a-InGaZnO₄ (cooling rate 3 K/ps), 13 O atoms (those within 4 Å of the defect) at interstitial H (charge -1; as H on metal; nearest metals In at 1.8 Å, Ga at 2.1 Å, Ga at 2.6 Å, Ga at 2.8 Å and Ga at 2.8 Å) by r2SCAN (remark: not checked against measurements; a learned potential made the glass; usually not the lowest form at this charge; includes a lasting rearrangement of the glass; without the cell's charged background, about 0.2 eV higher per unit of positive charge) -> initial-state ⟨E_B(defect) − E_B(no defect)⟩ for the O 1s level of the same atoms -0.13 eV